We ran SevenNet-l3i5 (machine-learned potential) on HfGeSi2O8 (space group I-4m2) (remark: doubtful: the cell and its end members may not have kept one structure) and found that its energy of mixing ΔE_mix (reference states: HfSiO4 and GeSiO4, both in space group I41/amd) is 45.12 meV per atom.